boron-doped germanium (Fd-3m) with a substitutional dopant concentration of 6.8×10²⁰ cm⁻³ (1.56 at.%), periodic array of neutral dopants, at the undoped r2SCAN lattice, conduction band edge taken at L by r²SCAN (remark: not checked against measurements) -> spin-orbit correction to the Fermi level's depth below the valence band maximum of the undoped host with rigid bands at the same hole density 0.091 eV
ScAuSi [P-6m2], geometry optimized at the r²SCAN level by PBEsol + Boltzmann transport with a constant relaxation time (remark: the same calculation in r2SCAN missed its lab check on Hall coefficients for a constant mean free path; a component's sign depends on the scattering that is assumed) -> ordinary Hall coefficient for B ∥ a and ωcτ ≪ 1 at 295 K (RH < 0 for electrons) 53.5 ×10⁻¹⁰ m³/C, RH (ordinary, B → 0, B ∥ c, T = 295 K, negative if electron-like) 124 ×10⁻¹⁰ m³/C, ordinary ⟨RH⟩ (295 K, B → 0, orientation average) 76.9 ×10⁻¹⁰ m³/C
β′-TaRu, geometry optimized at the r²SCAN level by r2SCAN with spin–orbit coupling + Boltzmann transport with a constant relaxation time (remark: the same calculation in r2SCAN missed its lab check on Hall coefficients for a constant mean free path; the lattice has imaginary phonons at 295 K in one or more functionals; the mean Hall coefficient's sign depends on the scattering that is assumed) -> ordinary Hall coefficient for B ∥ a and ωcτ ≪ 1 at 295 K (RH < 0 for electrons) -0.143 ×10⁻¹⁰ m³/C, RH (ordinary, B → 0, B ∥ c, T = 295 K, negative if electron-like) -0.113 ×10⁻¹⁰ m³/C, ordinary ⟨RH⟩ (295 K, B → 0, orientation average) -0.133 ×10⁻¹⁰ m³/C
extra La atom in hydrogenated amorphous silicon carbide (SiC:H) with 42% H, defect charge +1, energetically preferred site of each cell, arithmetic mean over cells by r²SCAN (remark: the glass is a bond-switching model) -> net spin moment 0 Bohr magnetons
gaseous Ga(acac)3, name: tris(acetylacetonato)gallium by binary-encounter-Bethe (BEB) theory on Hartree-Fock orbitals with an ωB97M-V threshold (remark: not checked against measurements) -> electron-impact ionization rate constant (Maxwellian EEDF, Te = 2 eV) 1.3e-15 m³/s, electron-impact ionization rate constant (Maxwellian EEDF, Te = 3 eV) 8.7e-15 m³/s, electron-impact ionization rate constant (Maxwellian EEDF, Te = 5 eV) 5.2e-14 m³/s, electron-impact ionization rate constant (Maxwellian EEDF, Te = 10 eV) 2.8e-13 m³/s
amorphous SiO2 surface at a coverage of 4.1 OH per nm², N atom (in a molecule with no bond to the surface; bonded to 2 C; accepting an H bond from O) of intact adsorbed pyridine, coverage 0.69 × 10¹⁴ cm⁻² by r2SCAN on r2SCAN+rVV10 geometries (remark: one small patch, and a learned potential made the glass; the surface is metastable, as it has a lower form) -> net Bader charge of the nitrogen atom in the ground state -1.35 e, Bader charge of N with the core hole (hole charge included) -1.20 e, adsorbate's uptake of Bader electrons in response to core ionisation (overstates the charge transfer) 0.12
β-Ga2O3, gallium-site copper (Cu_Ga), charge +1, spin 3/2, on the Ga site with 6 O at a mean 2.00 Å, about Cs symmetry, nucleus: Cu with 6 O at 1.94 to 2.03 Å, part of the defect and with the most spin by PBEsol on HSE06 geometries (remark: transition-metal guests' couplings missed their lab check; not a gapped ground state in this method; much of the isotropic part may be the PAW potential's error; the orbital term is left out, and may be large) -> isotropic ⁶³Cu HFCC -130 MHz
12-cation-layer free-standing (100) slab of NaCl-type AlN (Fm-3m), clean slab by one-shot HSE06 on r2SCAN+rVV10 orbitals and geometries (remark: not checked against measurements) -> surface energy per unit area (mean of both faces) 1.49 J/m², ΔE vs. bulk WZ (P63mc) 439.9 meV per cation, energy of the crystal that it was cut from relative to the bulk wurtzite (P63mc) phase 314.4 meV per cation
oxygen vacancy in Ru(0001)/a-HfO2/Ru(0001) stack, 9.3 angstrom from the electrode's outer atomic plane at interface no. 1, inside non-crystalline HfO2, bonding partners 3 Hf, 10.5×10¹³ per square centimetre by LAK (remark: one site in one model; includes a wider rearrangement of the stack; a lone defect's would differ; far spins add noise; not checked against measurements) -> E_form (EF = electrode Fermi level, μ referenced to molecular O2) 3.66 eV, O scavenging energy, site to electrode interstitial (negative if favorable) 4.76 eV, O transfer energy from this site to the nearer interface (negative = favourable) 0.20 eV
SiHMe3 adsorbed on bare Co(0001), molecular adsorbate, areal density 1.19 nm⁻² by r2SCAN+rVV10 (remark: this method missed its lab check; at best metastable, as a reacted form is lower in r2SCAN+rVV10) -> electronic adsorption energy ΔE_ads, exothermic negative -0.45 eV
amorphous SiCN:H dielectric whose H atomic fraction is 39% (represented by Si36N22C28H54), reaction Si-H + H2S → Si-SH + H2 of one molecule with one Si-H bond, at one 1.49 Å bond picked as typical, with the attacked Si bonded to H at 1.49, N at 1.73, N at 1.78 and C at 1.95 Å, and the leaving H to 1 Si by PBE0-D3(BJ) on r2SCAN+rVV10 geometries (remark: the glass is a bond-switching model) -> calculated HOMO–LUMO gap at Γ of the initial molecule-free cell 5.49 eV, calculated Γ-point band gap of the supercell in the pre-reaction complex 5.52 eV, calculated transition-state band gap at Γ 5.31 eV, calculated Eg (supercell, Γ, product state) 5.53 eV
rutile-type TiO2 with 1 La and 1 Ta substituted on the Ti sublattice per 8-formula-unit cell, lowest-energy config. found, stress σ = 0, s.g. P1 by r2SCAN+rVV10 (remark: not checked against measurements; the rutile cell is partly reconstructed) -> average length of the bonds to titanium 1.907 Å, shortest Ti–ligand distance 1.774 Å, effective coordination number (ECN) of titanium 4.9, max. Ti displacement from ideal site 0.54 Å, average length of the bonds to lanthanum 2.362 Å, shortest La–ligand distance 2.288 Å
gas-phase reaction PBr → P + Br by CCSD(T)//PBE0-D3(BJ) -> bond dissociation enthalpy at 298 K 252.8 kJ mol⁻¹
gaseous AgO⁻, triplet, anion of: silver monoxide by ωB97M-V//ωB97X-D3(BJ) (remark: the singlet is spin-contaminated, so the true gap is probably about twice this) -> S–T gap E_singlet − E_triplet (without ZPVE) 0.09 eV
a-InGaZnO (In:Ga:Zn = 2:1:1), In atom (bonded to 5 O at 2.08 to 2.17 Å), quenched sample no. 1, free of defects by r²SCAN (remark: such values missed their lab check, which had only other elements; a learned potential made the glass) -> C_Q(¹¹⁵In) 126 MHz, quadrupolar asymmetry parameter ηQ 0.70
CuAl2 [I4/mcm], He_i diffusion, rate-limiting transition state for 3D diffusion, He with 4 Al and 2 Cu neighbors by r²SCAN -> shortest He-Al interatomic distance 2.05 Å, shortest He-Cu interatomic distance 2.38 Å, d(He–nearest ideal Al site) 1.61 Å, jump length of He 2.41 Å
amorphous In-Ga-Zn oxide (In:Ga:Zn = 1:3:6), In atom (neighbours O at 2.03, 2.05, 2.13, 2.42, 2.47 and 2.49 Å; nearest metal Zn at 3.19 Å), defect-free, quenched sample 4 by r²SCAN (remark: not checked against measurements; a learned potential made the glass) -> initial-state In 1s core-level binding energy shift relative to the In average in the defect-free film 0.21 eV
O vacancy holding two H in amorphous InGaZnO4 (cooled at 270 K/ps) by DD-PBE0 (remark: a learned potential made the glass; not checked against measurements; a larger cell would probably lower r2SCAN's barrier at some sites) -> site-to-site standard deviation of the minimum single-hop activation energy for 2 M–H → H2 (q = 0) 0.23 eV
gas-phase reaction MoO2Br2 + cyclo[NHSiH2NHSiH2] → MoO2(cyclo[NSiH2NHSiH2])Br + HBr, second reactant: a molecular model of a silazane ring of two Si; surface modeled: silicon nitride by ωB97X-D3(BJ) -> length of the first reactant's molybdenum–bromine bond undergoing reaction 2.38 Å, Mayer bond index for the Mo-Br bond that reacts in the first reactant 1.03, first reactant's Hirshfeld charge on molybdenum 0.83 e
the reaction Me-amd* → CH3NC(CH3)NCH2* + H* on Rh(111), Me-amd: N,N'-dimethylacetamidinate by RPBE//rev-vdW-DF2 (remark: not checked against measurements) -> energy change of the surface reaction, each species adsorbed on its own -0.11 eV
gas-phase reaction SiMe3(OiPr) → SiMe2(OiPr) + Me by PBE0-D3(BJ) -> bond dissociation enthalpy at 298 K 375.7 kJ mol⁻¹, reaction entropy at 298 K and 1 bar 170 J/(mol K)
vanadium on W's site in free-standing monolayer WSSe (Janus 2H) by dielectric-dependent range-separated hybrid r2SCAN (remark: depends on the cell's size; such values missed their lab check) -> transition level ε(+/0) measured from the VBM 0.17 eV, transition level ε(+/0) measured down from the CBM 2.59 eV, (+1/0) charge transition level relative to the vacuum level -5.94 eV
otherwise H-passivated 4H-SiC(0001), reaction C2H5* → H* + C2H4(g) (β-hydride elimination; the group's β H atom goes to the Si atom that bore the alkyl) at two neighbouring top atoms (Si-C2H5 and Si-H), 0.98 nm² supercell by RPBE//r2SCAN+rVV10 (remark: not checked against measurements) -> reaction barrier 3.66 eV, Ea,rev (from adsorbed products) 2.86 eV
vapor-phase elimination of atomic Br from AlHBr to give AlH by CCSD(T)//ωB97X-D3(BJ) (remark: not checked against measurements) -> 0 K bond dissociation energy 2.91 eV
polar orthorhombic (Pca2_1) ZrO2, Al on 3.12% of cation sites, Ga on 3.12% of cation sites, compensating O vacancies on 1.56% of O sites, cell and ions relaxed to zero stress, single Zr30AlGaO63 SQS cell, single-domain state, 1 along the long axis, 3 along P measured from the fluorite phase by HSE06 (remark: not checked against measurements) -> elastic constant C11 298 GPa, elastic constant C22 387 GPa, elastic constant C33 398 GPa, elastic constant C23 132 GPa, elastic constant C13 89 GPa, elastic constant C12 116 GPa
the gas-phase dissociation AlH2Ph⁺ → AlHPh⁺ + H by ωB97M-V//ωB97X-D3(BJ) (remark: not checked against measurements) -> 0 K dissociation energy 1.11 eV
Ir [Fm-3m], C trapped at a vacancy, C in 5-fold Ir coordination by PBEsol on rescaled r2SCAN geometries (remark: not checked against measurements) -> ZPE-uncorrected E_bind(C_i–vacancy) with attraction taken as positive 1.14 eV, C–vacancy binding energy (relative to interstitial C, positive for attraction, with r2SCAN ZPE correction) 1.14 eV
a-InGaZnO (In:Ga:Zn = 1:1:2), O atom (bonded to 1 In and 2 Ga; 2.60 Å from the defect) at interstitial H (charge +1; as a hydroxyl; nearest metals Ga at 2.4 Å, Zn at 2.5 Å, Ga at 3.2 Å, In at 3.3 Å and In at 3.6 Å) by r²SCAN (remark: such values missed their lab check; a learned potential made the glass) -> ¹⁷O QCC (C_Q) 4.97 MHz, quadrupolar asymmetry parameter ηQ 0.55
gas-phase dissociation NHSiMe3 → SiMe3 + NH, parent molecule: trimethylsilylaminyl radical by CCSD(T)//ωB97X-D3(BJ) (remark: not checked against measurements) -> 0 K bond dissociation energy 3.90 eV
pristine (0001) facet of α-phase Al2O3, C atom (bonded to N and 3 C; one of 2 alike) of intact adsorbed SiH2(NHtBu)2, coverage 0.73 × 10¹⁴ cm⁻² by HSE06 ΔSCF on r2SCAN+rVV10 geometries (remark: its lab check passed, but had no case like this; partly dissociated, with a bond stretched by over 18%; a bond of the surface opens) -> C 1s core-electron binding energy (CEBE) from the adsorbate-free substrate's vacuum level on a scale anchored to one measured line 291.19 eV
hydroxylated monoclinic ZrO2 (-111) surface with a bridging OH density of 4.5 nm⁻², reaction O-[C4H12NSi]* + Zr(NMe2)4 → O-Zr(NMe2)3* + [C4H12NSi]NMe2* (Zr(NMe2)4 = tetrakis(dimethylamido)zirconium) at a full inhibitor layer of bis(dimethylamino)dimethylsilane (bound by SiMe2(NMe2)2 + H* → SiC4H12N* + C2H7N; 2.3 per nm²), cell footprint 1.33 nm², gas pressure set to 10 Pa by transition-state theory on ωB97M-V//r2SCAN+rVV10 (remark: not checked against measurements; from a constrained structure, not a true saddle; the reference layer relaxed to a lower form; with estimated vibrations) -> Arrhenius activation energy for reaction from the adsorbed state (250 °C) 3.65 eV, decadic logarithm of the rate coefficient in s⁻¹ for reaction out of the adsorbed state at 250 °C -28.4, log10 of the reaction probability at 250 °C -41.7
β-Ga2O3 (C2/m) with substitutional Al_Ga at a concentration of 3.2×10²¹ cm⁻³ (8.33% of Ga sites), neutral dopant in a periodic supercell, site coordinated by 6 O, undoped r2SCAN lattice parameters, Cs site symmetry, without SOC by r²SCAN (remark: the same calculation in HSE06 missed its lab check; another form is close in energy, and other methods may prefer it) -> calculated dopant-induced band-gap change ΔEg between host-derived band edges 0.055 eV